Computed values

[r2SCAN meta-GGA] Rh3Ni2Sr(10-11) surface in P6/mmm, top layer half a plane of Rh, then Ni: outer atoms move out from slab middle (Rh) = -0.08 Å
[r²SCAN with HSE06 band edges] AlCd2AgS4 in I-42m, Al-site vacancy (remark: further charges may be stable): transition level above valence band (+3/+2) = 0.29 eV, transition level below conduction band (+3/+2) = 2.18 eV, transition level above valence band (+2/+1) = 0.51 eV, transition level below conduction band (+2/+1) = 1.96 eV, transition level above valence band (+1/0) = 0.81 eV, transition level below conduction band (+1/0) = 1.66 eV
[r2SCAN meta-GGA] TiHf4N4 in I4/m, neutral N-site vacancy, in the nitrogen-rich limit: formation energy = 3.80 eV
[HSE06 hybrid DFT] bixbyite indium(III) oxide, W on the In site complexed with Zn on the In site: binding energy (positive if they attract) (W_In(+3) + Zn_In(-1) → W_In–Zn_In(+2)) = 1.46 eV
[r2SCAN meta-GGA] strontium tungstate (SrWO4) in P4/nbm, small electron polaron: trapping energy = 0.61 eV, level below conduction band = 1.66 eV, distortion energy = 1.05 eV, hopping barrier = 0.35 eV
[r²SCAN with HSE06 band edges] orthorhombic lanthanum indate, antisite In on the La sublattice: zero phonon line (hole capture at charge -2) = 3.39 eV, relaxation energy (hole capture at charge -2) = 0.97 eV, mean phonon energy (hole capture at charge -2) = 48 meV, lower bound on the Huang Rhys factor (hole capture at charge -2) = 20.0, classical barrier to nonradiative capture (hole capture at charge -2) = 1.51 eV, emission peak if radiative (hole capture at charge -2) = 2.42 eV
[r²SCAN with HSE06 band edges] Sr2PO3N in Pnma, N vacancy: unpaired electrons (charge +2) = 1, unpaired electrons (charge +1) = 0.00, unpaired electrons (charge 0) = 1, unpaired electrons (charge -1) = 0.00
[r²SCAN+rVV10] Bi3O2Se3(101) surface in I4/mmm, top layer Bi, then O, Se and Bi, from the bulk band edges: electron affinity = 3.96 eV